Calculated properties

When one impact of a neutral 35 eV Ar atom on Si(100)-(2×1), with one F on each dimer atom (incident along the normal, on a line that passes 1.31 Å from Si 2.5 Å below the top and 0.63 Å from Si 3.9 Å below the top, slab at 0 K, at the moment of the greatest force on the projectile) is calculated with r2SCAN (remark: not checked against measurements; one trajectory, not a mean), the potential energy change ΔE_pot from the resting slab and far-off projectile is 18.33 eV.
When one impact of a neutral 8 eV He atom on W(100) without adsorbates (incident along the normal, on a line that passes 0.70 Å from W at the top and 1.64 Å from W 1.5 Å below the top, slab at 0 K, at the moment of the greatest force on the projectile) is calculated with RPBE on r2SCAN geometries (remark: not checked against measurements; one trajectory, not a mean), the potential energy change ΔE_pot from the resting slab and far-off projectile is 6.29 eV.